First-principles data

GaF3(01-12) slab at its fivefold-coordinated site, reaction Ga* + 3 F* + 3 HI(g) → Ga vacancy + GaI3(g) + 3 HF(g) at a top Ga atom (originally bonded to 5 F), A = 2.01 nm² per surface cell by RPBE//r2SCAN+rVV10 (remark: r2SCAN+rVV10 missed its lab check on which materials etch) -> overall reaction energy per atom removed 0.60 eV
(-111) surface of β-ZrF4, reaction Zr* + 4 F* + 4 SiCl4(g) → Zr vacancy + ZrCl4(g) + 4 SiFCl3(g) at a top Zr atom (originally bonded to 6 F), A = 1.80 nm² per surface cell by ωB97M-V//r2SCAN+rVV10 (remark: r2SCAN+rVV10 missed its lab check on which materials etch) -> overall reaction energy per atom removed 1.53 eV